| crystal | space group | functional | result |
|---|---|---|---|
| AuNiF6 | P-1, triclinic | r2SCAN+U | calculated band gap 0.83 eV |
| MnCsO2 | I-42d, tetragonal | r2SCAN | total magnetic moment per atom 1.00 μ_B/atom |